With r²SCAN, we obtain for Ge4 O9 Sr1 (P321) a sum of the elastic compliance constants s11 and s12 at 0 K of 5.72 1/TPa, a 0 K compliance matrix element S13 of -1.76 1/TPa and a 0 K compliance matrix element S33 of 5.94 1/TPa.

Calculations on Cu1 F4 Li1 (P2_1/c) with r²SCAN yield an average on-site force constant of Li of 45 N/m, an average on-site force constant of Cu of 502 N/m and an average on-site force constant of F of 140 N/m.